Calculated properties

DFT (PBEsol) run on Cd₂GaBiO₆ (R3) (remark: without LO-TO splitting) finished: maximum zone-center phonon frequency (no LO-TO splitting) = 607 cm^-1